* Co3SeSn2Te (R3m, no. 160), biaxially strained by -4.5% in the (10-10) plane, cell otherwise fixed: PBEsol average DOS within approximately ±0.2 eV of the Fermi level 0.647 states/eV per atom, largest atomic spin magnetic moment 0.000 μ_B, E_strain 64.67 meV/atom, direction-averaged in-plane stress σip (positive for tension) -15.53 GPa